Computed values

At the DFT (PBEsol) level, intermetallic ZrNbNi2 [Pm, #6] (-1.2% [010] uniaxial strain) shows a V/N of 15 Å3/atom.